DFT results

| formula | system | theory | remark | bond length O-Ga [Å] | bond length O-In [Å] | bond length O-Al (to the adsorbate) [Å] |
|---|---|---|---|---|---|---|
| bare non-crystalline InGaZnO4 | surface O atom (bonded to Ga and In, and to Al of the adsorbate; 0.3 Å below the adsorbate-free surface's top heavy atom) beside intact adsorbed AlCl3, adsorbed at a surface density of 0.86 × 10¹⁴ per cm² | r2SCAN+rVV10 | one small patch, and a learned potential made the glass | 1.82 | 2.09 | 1.82 |